Calculated properties

Compound; Space group; Functional; Calculated lowest direct bandgap [eV]
GaAl5P5As; Cm, monoclinic; DD-r²SCANH; 2.829
KSrIrH6; F-43m, cubic; r²SCAN; 3.584